Computed values

crystal & symmetry & system & theory & remark & result \\
\hline
gas-phase reaction Be(NEt2)2 → Be(NEt2) + NEt2 & - & - & ωB97M(2)//PBE0-D3(BJ) & not checked against measurements & bond dissociation enthalpy at 298 K 429.0 kJ mol⁻¹ \\
H$_2$O adsorbed on the Si-terminated Mo$_3$Si(110) surface & - & - & r2SCAN+rVV10//rev-vdW-DF2 & the same calculation in rev-vdW-DF2 missed its lab check & adsorption energy E$_{ads}$ (negative = bound) -0.70 eV \\
SiI4 adsorbed on Ru(0001), with a quarter layer of O in hcp hollows (2×2) & - & coverage 0.99 per nm², intact & vdW-DF2 & at best metastable, as a reacted form is lower in r2SCAN+rVV10 & shortest bond length between an Si atom of the adsorbate and an O atom of the surface 1.73 Å \\
an adlayer of SiCl on Co(0001) & - & 0.85 nm² cell & RPBE//rev-vdW-DF2 & not checked against measurements; at best metastable in rev-vdW-DF2; a forced packing, past saturation & ΔE$_f$ per adsorbate at θ = 11.8 nm⁻² (ref. SiH$_4$(g), HCl(g), H$_2$(g)) -0.47 eV; ΔE$_f$ per adsorbate at θ = 12.9 nm⁻² (ref. SiH$_4$(g), HCl(g), H$_2$(g)) -0.02 eV \\
an O vacancy with added 2 H near the interface of amorphous HfO2 on amorphous InGaZn4O7 & - & 0.9 Å into the amorphous InGaZn4O7 from interface 2 & r2SCAN & one site in one model; a nearby site is lower; a lower state of another sort isn't counted; a lower structure may be missing; the passivant doesn't stay bonded at the defect; not checked against measurements & E$_{bind}$ (>0 if bound) with respect to 2 separate H_i at 5.8 Å inside a-InGaZn$_4$O$_7$, E$_F$ at the a-InGaZn$_4$O$_7$ valence-band maximum 0.86 eV \\
a 6-atom Nb cluster on monolayer h-BN & - & lowest form found, unreacted with the surface & PBEsol & the same calculation in r2SCAN+rVV10 missed its lab check & energy gain per atom on clustering of isolated adatoms (positive if clustering is favorable) 3.89 eV; energy to remove one atom from the cluster as an isolated adatom 4.73 eV; E$_{form}$ per atom (vs. bulk metal) 2.69 eV; splitting energy into 4-atom + 2-atom adsorbed clusters 4.94 eV; splitting energy into 3-atom + 3-atom adsorbed clusters 3.06 eV \\
wurtzite GaN & P63mc & Sn on Ga's site, charge +1, no free-carrier scattering, 1e20 defects/cm³, averaged over directions & r2SCAN + T-matrix and Boltzmann transport & this method missed its lab check on dopants that give free carriers; the defect's scattering is probably a little low & lattice thermal conductivity reduction at 300 K 33 %; increase in inverse thermal conductivity at 300 K 2.1 m K/kW \\
bare tungsten(110) & - & HfI4 adsorbed on a full inhibitor layer of trimethoxy(propyl)silane (bound by Si(nPr)(OMe)3 → SiC5H13O2* + CH2O* + ½ H2; 2.0 per nm²), 1.48 nm² cell, gas at 10 Pa & transition-state theory on r2SCAN+rVV10 & not checked against measurements; with estimated vibrations & log10 θ$_{eq}$ of the intact molecule at 250 °C, neglecting reactions -8.0 \\
zinc-blende GaP & F-43m & vacancy of Ga next to a vacancy of P, charge +2, spin 1, about Cs symmetry, nucleus: P with 4 Ga at 2.36 to 2.37 Å, 3.87 Å from the atom with the most spin & HSE06 & the isotropic part lacks core polarization & weakest principal phosphorus-31 hyperfine coupling 7.88 MHz; median-magnitude eigenvalue of A(³¹P) 8.25 MHz; ³¹P principal hyperfine coupling constant (largest in magnitude) 30.8 MHz \\
PtSi & Pnma, orthorhombic & free-standing (010) nanofilm (thickness 0.72 nm), 4 atomic layers, 300 K, current along [100] & r2SCAN & not checked against measurements & width-normalized ballistic conductance at ΔE$_F$ = -0.2 eV 4.64 G₀/nm; width-normalized ballistic conductance at ΔE$_F$ = -0.1 eV 5.13 G₀/nm; width-normalized ballistic conductance at ΔE$_F$ = +0.1 eV 4.34 G₀/nm; width-normalized ballistic conductance at ΔE$_F$ = +0.2 eV 4.08 G₀/nm \\
surface-hydroxylated m-HfO$_2$(-111) (2.3 OH_t and 2.3 OH_br per nm²) & - & N atom (bonded to N and C; accepting an H bond from O) of intact adsorbed benzotriazole, coverage 0.76 per nm² & PBEsol ΔSCF on r2SCAN+rVV10 geometries & its lab check passed, but had no case like this & binding energy E$_b$ of the nitrogen 1s level with respect to the vacuum level of the surface without adsorbates (calibrated to one measured line) 404.95 eV \\
Be$_2$Ta$_3$ & P4/mbm, tetragonal & r2SCAN structure & PBEsol + Boltzmann transport with a constant mean free path & the same calculation in r2SCAN missed its lab check & ordinary Hall effect (OHE) coefficient in a weak a-axis magnetic field at 295 K (negative for electrons) 1.06 ×10⁻¹⁰ m³/C; ordinary part of the weak-field Hall coefficient at 295 K for H//c (R$_H$ < 0 if electron-like) 2.94 ×10⁻¹⁰ m³/C; low-field ordinary Hall constant at 295 K, averaged over field directions (positive if hole-like) 1.69 ×10⁻¹⁰ m³/C \\
amorphous InGaZnO$_4$ & - & Zn atom (bonded to 5 O and 1 H; to 6 O without the defect; 2.02 Å from the defect) at an O vacancy holding one H (charge -1; as H on metal; the missing O was bonded to 1 In, 2 Ga and 1 Zn; nearest metals Ga at 2.0 Å, Zn at 2.0 Å, Ga at 2.2 Å, In at 2.4 Å and Zn at 3.3 Å) & LAK on r2SCAN geometries & such values missed their lab check; a learned potential made the glass; it may ionize in a larger cell; metals trap two of the electrons, and in HSE06 such forms are almost never as stable as charge +1 & ⁶⁷Zn quadrupole coupling constant (C_Q) -11.4 MHz \\
gas-phase reaction SiH2Br2 + HF → SiHFBr2 + H2 & - & - & CCSD(T)//PBE0-D3(BJ) & - & heat of reaction at 298 K (ΔH, negative if exothermic) -125.8 kJ mol⁻¹ \\
gas-phase reaction SiH3N(C(CH3)(NCH3))(CH3) → HMe-amd + SiH2 & - & HMe-amd: N,N'-dimethylacetamidine & ωB97M-V//PBE0-D3(BJ) & this method missed its lab check on main-group barriers; the saddle lies below the separated products & activation enthalpy at 298 K (one step) 147.1 kJ mol⁻¹ \\
Mo Σ7 (321)[-111] symmetric tilt GB (bcc) containing Mg & - & one solute atom per 0.93 nm² & RPBE & only its sign in r2SCAN was checked against measurements & change in ideal work of separation per segregant atom, Rice-Wang thermodynamic model, segregant at its most favourable site on either fracture surface (negative if embrittling) -1.13 eV \\